Relaxed structures from a DFT study of the aqueous equilibrium [Zr(OH)4(H2O)2] + H3P2O7⁻ + H⁺ ⇌ [Zr(P2O7)(H2O)6]; ligand, in any protonation state: pyrophosphate

They can include metastable forms and fragments. Learned potentials proposed many of the starting structures.

A dissolved species (12 H, 13 O, 2 P and 1 Zr atoms, singlet), relaxed in B3LYP-D4 in a continuum of water:
28
pbc="F F F"
Zr -0.3 -0.286 -0.212
O 1.533 0.606 -0.451
P 2.665 1.065 0.542
O 3.136 -0.15 1.316
O 3.698 1.901 -0.134
O 1.884 2.034 1.595
P 0.33 2.065 2.096
O -0.251 0.692 1.598
O 0.343 2.165 3.584
O -0.35 3.179 1.323
O -1.577 -1.53 1.245
O 0.02 0.056 -2.476
O -2.384 -0.484 -1.174
O -1.125 1.771 -0.676
O -0.397 -2.402 -1.106
O 1.138 -1.695 0.858
H -1.94 -1.025 1.992
H -2.284 -2.11 0.92
H -0.384 -0.528 -3.138
H 0.954 0.163 -2.721
H -2.757 -1.35 -1.408
H -2.636 0.132 -1.882
H -0.865 2.463 0.025
H -0.895 2.125 -1.55
H 0.375 -2.966 -0.931
H -0.678 -2.568 -2.021
H 1.982 -1.202 1.144
H 0.766 -2.122 1.645

A dissolved species (10 H, 12 O, 2 P and 1 Zr atoms, singlet), relaxed in B3LYP-D4 in a continuum of water:
25
pbc="F F F"
Zr 0.698 0.585 -0.195
O -2.336 -0.763 1.319
P -1.304 -0.293 2.334
O -0.313 0.681 1.629
O -1.765 0.18 3.664
O -0.347 -1.623 2.614
P 0.332 -2.442 1.411
O 0.985 -1.389 0.508
O 1.215 -3.511 1.913
O -0.916 -3.057 0.633
O 0.798 1.842 -2.141
O -1.425 0.272 -0.912
O 1.135 -0.8 -1.972
O 0.044 2.764 0.188
O 2.526 1.153 0.12
H -0.709 2.889 0.788
H -1.58 -0.259 -1.709
H 1.577 1.718 -2.708
H 3.242 1.786 -0.015
H 0.792 -0.632 -2.865
H -1.662 -2.407 0.622
H -1.947 -0.15 -0.158
H 0.025 1.818 -2.731
H -0.064 3.38 -0.555
H 1.001 -1.743 -1.782

A dissolved species (8 H, 11 O, 2 P and 1 Zr atoms, singlet), relaxed in B3LYP-D4 in a continuum of water:
22
pbc="F F F"
Zr 0.459 -0.534 -0.507
O 0.484 3.441 -1.757
P 0.283 2.235 -0.933
O 1.513 1.379 -0.531
O -0.651 1.104 -1.44
O -0.383 2.706 0.49
P -0.978 1.701 1.614
O -0.425 0.317 1.285
O -2.548 1.698 1.336
O -0.738 2.254 2.96
O -1.623 -1.29 -0.973
O 0.194 -2.522 0.56
O 1.237 -1.341 -2.077
O 2.369 -0.802 0.693
H -2.807 1.3 0.486
H -1.756 -2.23 -1.182
H -2.134 -0.774 -1.619
H 0.951 -3.127 0.639
H -0.242 -2.511 1.43
H 1.603 -1.744 -2.871
H 2.843 0.03 0.865
H 2.35 -1.291 1.533

A dissolved species (10 H, 12 O, 2 P and 1 Zr atoms, singlet), relaxed in B3LYP-D4 in a continuum of water:
25
pbc="F F F"
Zr 0.027 0.201 -0.277
O -0.797 -1.741 -0.669
P -2.246 -1.424 -0.182
O -2.17 0.125 -0.271
O -3.384 -2.114 -0.823
O -2.221 -1.803 1.395
P -0.911 -1.49 2.373
O -0.344 -0.175 1.728
O -1.459 -1.282 3.742
O 0.096 -2.596 2.16
O 1.948 1.38 -0.114
O -0.566 2.213 0.686
O 1.621 -1.375 0.327
O -0.534 1.594 -1.978
O 1.123 -0.475 -2.182
H 1.97 2.351 -0.132
H 2.756 1.067 -0.554
H -0.493 2.222 1.655
H -0.222 3.063 0.365
H 1.184 -1.958 1.021
H 2.426 -1.025 0.743
H 0.148 2.118 -2.431
H -1.304 2.176 -1.862
H 1.637 0.177 -2.687
H 1.715 -1.231 -2.031

A dissolved species with 12 outer waters (34 H, 24 O, 2 P and 1 Zr atoms, singlet), relaxed in B3LYP-D4 in a continuum of water:
61
pbc="F F F"
Zr 0.535 0.052 -0.282
O -2.712 -1.566 0.463
P -1.76 -1.466 1.642
O -0.696 -0.377 1.36
O -2.352 -1.37 3.012
O -0.88 -2.865 1.627
P -0.03 -3.309 0.338
O 0.712 -2.064 -0.134
O 0.807 -4.493 0.629
O -1.145 -3.688 -0.733
O 0.916 1.686 -1.826
O -1.361 -0.25 -1.505
O 1.668 -0.747 -2.097
O -0.468 1.985 0.408
O 2.226 0.624 0.579
H -0.768 2.076 1.355
H -1.297 -0.863 -2.303
H 1.56 2.378 -1.502
H 2.759 1.366 0.235
H 1.783 -0.08 -2.791
H -1.894 -3.052 -0.719
H -2.018 -0.684 -0.899
H 0.093 2.121 -2.168
H -0.044 2.825 0.174
H 1.479 -1.628 -2.538
O 1.644 2.003 2.971
H 1.834 1.425 2.198
H 0.677 1.947 3.084
O -1.573 2.305 -2.679
H -2.036 2.957 -2.131
H -1.769 1.439 -2.262
O 4.01 -2.065 -0.956
H 4.801 -1.888 -1.487
H 3.323 -1.473 -1.32
O -1.285 -1.955 -3.498
H -0.443 -2.459 -3.424
H -1.263 -1.547 -4.377
O 1.832 4.359 1.566
H 0.933 4.716 1.495
H 1.744 3.549 2.131
O -4.367 0.671 0.348
H -3.918 1.27 -0.268
H -3.822 -0.151 0.336
O 2.71 -4.49 -1.457
H 3.255 -3.698 -1.239
H 2.116 -4.599 -0.682
O -0.863 0.047 4.902
H -0.847 0.911 4.454
H -1.359 -0.519 4.27
O -3.646 1.134 3.01
H -3.295 0.228 3.154
H -3.967 1.098 2.078
O 2.768 3.193 -0.689
H 2.433 3.708 0.093
H 3.385 3.774 -1.157
O 1.225 -3.105 -3.233
H 1.718 -3.707 -2.607
H 1.666 -3.2 -4.091
O -1.239 2.317 2.958
H -2.165 1.939 2.989
H -1.33 3.254 3.19

A dissolved species with 12 outer waters (34 H, 24 O, 2 P and 1 Zr atoms, singlet), relaxed in B3LYP-D4 in a continuum of water:
61
pbc="F F F"
Zr 0.377 0.155 0.171
O -2.495 -1.677 1.836
P -1.367 -1.205 2.739
O -0.563 -0.093 2.031
O -1.69 -0.866 4.16
O -0.302 -2.474 2.797
P 0.336 -3.073 1.452
O 0.856 -1.888 0.654
O 1.313 -4.149 1.731
O -0.935 -3.687 0.694
O 0.17 1.584 -1.535
O -1.655 -0.514 -0.512
O 0.995 -0.963 -1.73
O -0.092 2.168 0.984
O 2.299 0.63 0.474
H -0.374 2.41 1.931
H -1.803 -1.002 -1.366
H 1.04 1.74 -2.004
H 3.059 0.076 0.245
H 0.809 -0.565 -2.594
H -1.743 -3.143 0.866
H -2.149 -0.982 0.204
H -0.475 1.337 -2.269
H 0.072 2.972 0.471
H 0.72 -1.923 -1.795
O -4.421 0.334 1.591
H -3.794 -0.423 1.643
H -4.187 0.787 0.767
O -0.859 2.801 3.376
H -1.785 2.466 3.465
H -0.367 2.233 4.016
O -1.306 0.9 -3.608
H -1.504 -0.054 -3.495
H -0.556 0.949 -4.248
O 0.207 0.92 5.124
H 0.041 1.114 6.059
H -0.468 0.244 4.876
O 0.154 -3.505 -1.978
H 0.941 -4.056 -1.745
H -0.427 -3.622 -1.202
O 3.476 4.141 -1.721
H 3.324 3.879 -0.776
H 2.917 4.92 -1.863
O 2.458 1.929 -2.866
H 3.075 1.222 -2.621
H 2.864 2.77 -2.519
O -1.915 -1.744 -2.892
H -1.248 -2.457 -2.893
H -2.755 -2.164 -3.135
O 3.116 3.207 0.814
H 2.803 2.271 0.709
H 2.414 3.649 1.315
O 2.204 -4.996 -0.855
H 3.1 -4.658 -1.011
H 2.003 -4.755 0.076
O 0.958 1.3 -5.13
H 1.357 0.519 -5.542
H 1.57 1.545 -4.399
O -3.275 1.522 3.86
H -3.737 1.225 3.043
H -2.782 0.72 4.133

A dissolved species with 12 outer waters (36 H, 25 O, 2 P and 1 Zr atoms, singlet), relaxed in B3LYP-D4 in a continuum of water:
64
pbc="F F F"
Zr -0.544 -0.359 -1.068
O 1.441 0.263 -0.927
P 2.32 0.834 0.216
O 2.421 -0.193 1.337
O 3.624 1.367 -0.305
O 1.494 2.103 0.787
P -0.118 2.293 0.978
O -0.72 0.924 0.556
O -0.333 2.538 2.453
O -0.551 3.375 0.028
O -2.214 -1.124 0.163
O 0.401 -0.639 -3.119
O -2.298 -0.468 -2.496
O -0.799 1.676 -2.038
O -0.854 -2.612 -1.606
O 0.434 -1.734 0.504
H -2.559 -0.76 1.042
H -2.798 -1.836 -0.133
H -0.148 -1.045 -3.808
H 1.299 -1.112 -3.134
H -3.197 -0.819 -2.204
H -2.454 0.376 -2.95
H -0.78 2.425 -1.38
H -0.102 1.9 -2.724
H -0.179 -3.196 -1.221
H -0.93 -2.857 -2.542
H 1.203 -1.28 0.953
H -0.182 -2.004 1.203
O -2.911 2.16 3.232
H -1.964 2.346 3.007
H -2.968 2.256 4.194
O 1.635 3.741 3.967
H 0.94 3.32 3.411
H 2.216 3.008 4.218
O -3.169 -0.438 2.46
H -3.107 0.513 2.736
H -2.491 -0.912 3.008
O -1.122 -1.617 3.822
H -0.363 -0.983 3.717
H -0.814 -2.453 3.442
O -4.669 -1.359 -1.779
H -4.924 -1.252 -0.828
H -4.792 -2.301 -1.975
O 2.702 -1.851 -3.219
H 2.608 -2.779 -2.957
H 3.414 -1.484 -2.624
O 4.675 -0.905 -1.613
H 4.401 -0.026 -1.267
H 4.593 -1.482 -0.818
O 4.176 -2.246 0.792
H 3.534 -1.539 1.046
H 3.636 -3.042 0.678
O 3.367 2.883 -2.553
H 3.497 2.333 -1.738
H 4.163 2.738 -3.086
O 0.866 0.237 3.607
H 0.399 1.054 3.327
H 1.468 0.05 2.85
O -5.415 -0.99 0.848
H -4.688 -0.868 1.497
H -5.96 -1.706 1.208
O 1.097 2.085 -3.851
H 1.932 2.356 -3.39
H 1.16 1.117 -3.935

A dissolved species with 12 outer waters (36 H, 25 O, 2 P and 1 Zr atoms, singlet), relaxed in B3LYP-D4 in a continuum of water:
64
pbc="F F F"
Zr -0.389 -0.073 -0.761
O 1.424 0.903 -0.531
P 2.307 1.439 0.629
O 2.869 0.254 1.4
O 3.283 2.474 0.168
O 1.256 2.165 1.644
P -0.345 2.406 1.497
O -0.89 1.085 0.893
O -0.852 2.598 2.905
O -0.568 3.545 0.529
O -2.068 -1.151 0.305
O 0.595 -0.018 -2.821
O -2.096 -0.367 -2.244
O -0.974 1.948 -1.636
O 0.014 -2.236 -1.397
O 0.661 -1.275 0.919
H -1.943 -1.234 1.279
H -2.468 -1.999 -0.015
H 0.217 -0.611 -3.489
H 1.589 -0.19 -2.818
H -2.194 -1.282 -2.635
H -2.123 0.269 -2.975
H -0.946 2.641 -0.925
H -0.348 2.299 -2.332
H 0.07 -2.833 -0.635
H -0.638 -2.632 -2.038
H 1.497 -0.852 1.238
H 0.086 -1.415 1.713
O 0.655 4.067 4.686
H 0.101 3.555 4.052
H 0.12 4.12 5.491
O -0.086 0.407 4.461
H -0.326 1.228 3.974
H 0.892 0.319 4.351
O 0.778 3.198 -3.225
H 1.482 2.604 -3.526
H 1.164 3.683 -2.447
O 2.63 0.161 4.096
H 2.756 0.186 3.113
H 2.975 -0.7 4.374
O -2.457 -4.264 -5.237
H -2.709 -3.684 -5.973
H -1.66 -4.722 -5.551
O -2.058 -2.918 -2.903
H -2.204 -3.407 -3.75
H -2.63 -3.314 -2.208
O -1.204 -1.413 2.89
H -0.795 -0.758 3.533
H -1.351 -2.232 3.386
O -3.282 -3.46 -0.512
H -4.246 -3.418 -0.403
H -3.008 -4.251 -0.019
O 3.176 -0.526 -2.831
H 3.44 -0.895 -1.948
H 3.694 0.288 -2.93
O 3.879 -1.581 -0.405
H 3.555 -0.954 0.286
H 3.362 -2.39 -0.264
O 1.619 4.432 -0.943
H 0.827 4.205 -0.401
H 2.312 3.828 -0.587
O -3.19 1.003 3.259
H -2.429 1.612 3.145
H -2.801 0.127 3.098
